| Compound | Space group | Case | Functional | Energy relative to the unstrained cell [meV/atom] | Mean in-plane stress, positive in tension [GPa] |
|---|---|---|---|---|---|
| NaNO2 | Imm2 | -3.6% biaxial strain in the (100) plane, other dimensions held | LDA | 12.02 | -4.645 |